First-principles data

Calculations on LiCu2O3 in No. 9 with DFT (r2SCAN) yield a bulk modulus B of 92 GPa.

Calculations on V2Mn3Fe4Si3 in No. 164 with DFT (r2SCAN) yield a bulk modulus B of 261 GPa.

Calculations on Mn17Fe12 in No. 217 with DFT (r2SCAN) yield a bulk modulus B of 95 GPa.

With DFT (r2SCAN), we obtain for LuNiSi3 in Cmmm a bulk modulus B of 133 GPa.

Calculations on LaCd2ZnP3 in No. 63 with DFT-PBEsol yield a bulk modulus B of 65 GPa.

With DFT (r2SCAN), we obtain for KF in Fm-3m a bulk modulus B of 35 GPa. Measurements on it find a bulk modulus of 30.7 GPa (298 K, compressibility).

With r2SCAN+rVV10, we obtain for Mg2IrSn in No. 136 a bulk modulus B of 88 GPa.

Calculations on GaAlP2 in P3m1 with DFT (r2SCAN) yield a bulk modulus B of 89 GPa.

With r2SCAN+U, we obtain for Ta2V4O9 in No. 165 a bulk modulus B of 171 GPa.

With DFT (r2SCAN), we obtain for K4LiAlO4 in No. 61 a bulk modulus B of 34 GPa.

Calculations on VB4 in No. 58 with DFT (r2SCAN) yield a bulk modulus B of 233 GPa.

With DFT (r2SCAN), we obtain for Ti3B2N2 in No. 166 a bulk modulus B of 279 GPa.

Calculations on Rb4Cd7In3Sb13 in R3m with r2SCAN+rVV10 yield a bulk modulus B of 40 GPa.

Calculations on Rb10Cu2Cd3Sn3Sb2 in No. 63 with DFT (r2SCAN) yield a bulk modulus B of 15 GPa.

Calculations on SrMo2O7 in P21/c with DFT (r2SCAN) yield a bulk modulus B of 9 GPa.

Calculations on Sc3Al8Ge in No. 12 with DFT (r2SCAN) yield a bulk modulus B of 91 GPa.

Calculations on HfNbN2 in No. 166 with DFT (r2SCAN) yield a bulk modulus B of 294 GPa.

Calculations on KGaSnSi4P2 in No. 156 with r2SCAN+rVV10 yield a bulk modulus B of 60 GPa.

Calculations on CuAg2Ge2Si3P6 in No. 121 with DFT (r2SCAN) yield a bulk modulus B of 82 GPa.

Calculations on KCaHF2 in Pnma with DFT (r2SCAN) yield a bulk modulus B of 37 GPa.

Calculations on LaRhSn in No. 189 with DFT (r2SCAN) yield a bulk modulus B of 100 GPa.

Calculations on Be4Si2C5 in P-3m1 with DFT (r2SCAN) yield a bulk modulus B of 203 GPa.

Calculations on zinc-blende GeSi in F-43m with DFT (r2SCAN) yield a bulk modulus B of 84 GPa.

With r2SCAN+U, we obtain for Cs5CuNi2Al2O10 in P1 a bulk modulus B of 34 GPa.